{"formula": "tantalum rhodium telluride TaRhTe4", "sg": "Pmn21", "case": "structure optimized with r2SCAN, axes chosen so that c > b > a", "xc": "HSE06 hybrid DFT", "remark": "without dispersion, so weakly bound layers or chains may lie too far apart; its Fermi surface is small, so slight doping could change this greatly; this method found a gap on its coarse mesh, which may be false", "product ρλ of resistivity and mean free path (constant mean free path, along a) [×10⁻¹⁶ Ω m²]": 128, "product ρλ of resistivity and mean free path (constant mean free path, along b) [×10⁻¹⁶ Ω m²]": 1290, "product ρλ of resistivity and mean free path (constant mean free path, along c) [×10⁻¹⁶ Ω m²]": 1460, "product ρλ of resistivity and mean free path (constant mean free path, from the conductivity's mean over directions) [×10⁻¹⁶ Ω m²]": 324}
{"formula": "calcium nickel arsenide CaNi2As2", "sg": "I4/mmm", "case": "relaxed using the r2SCAN functional", "xc": "DFT (PBEsol)", "product ρλ of resistivity and mean free path (constant mean free path, along a) [×10⁻¹⁶ Ω m²]": 14.7, "product ρλ of resistivity and mean free path (constant mean free path, along c) [×10⁻¹⁶ Ω m²]": 9.05, "product ρλ of resistivity and mean free path (constant mean free path, from the conductivity's mean over directions) [×10⁻¹⁶ Ω m²]": 12.2}
{"formula": "cadmium palladium oxide CdPd3O4", "sg": "Pm-3n", "case": "relaxed using the r2SCAN functional", "xc": "r2SCAN meta-GGA", "remark": "it has a gap, or nearly one, in some functional, so may be no metal", "product ρλ of resistivity and mean free path (constant mean free path) [×10⁻¹⁶ Ω m²]": 101}
{"formula": "C15 ZrW2", "case": "relaxed using the r2SCAN functional", "xc": "DFT (PBEsol)", "product ρλ of resistivity and mean free path (constant mean free path) [×10⁻¹⁶ Ω m²]": 14.8}